{"compound": "OH-terminated anatase TiO2(001) (4.7 terminal OH nm⁻²)", "system": "surface Ti atom (bonded to 5 O, and to I of the adsorbate; 1.5 Å below the adsorbate-free surface's top heavy atom) beside reacted SiH2I2 (split into H2ISi (on O) and I (on Ti)), surface coverage 0.78 nm⁻²", "method": "r²SCAN+rVV10", "remark": "the real surface's full reconstruction is left out; other products may be lower", "Ti-O bond length (min) [angstrom]": 1.88, "longest Ti–O bond length [angstrom]": 2.14, "interatomic distance of the Ti-I bond (substrate to adsorbate) [angstrom]": 2.70}